Simulation summary

When the (0001) face of ordered Rb0.5Li1.5Pt3 (space group No. 189) (alternate slab termination) is calculated with PBE, the surface energy is 0.53 J/m2.